Formula & Symmetry & Functional & Average volume per atom [A^3/atom] \\
\hline
yttrium zirconium nitride Y$_{2}$Zr$_{2}$N$_{3}$ & No. 12 & r2SCAN & 15.5 \\
yttrium zinc nitride Y$_{3}$ZnN & No. 62 & r2SCAN & 21.3 \\
silver aluminum sulfide AgAl$_{5}$S$_{8}$ & No. 81 & r2SCAN & 21.3 \\
mercury indium telluride HgIn$_{4}$Te$_{3}$ & No. 12 & r2SCAN & 35.8 \\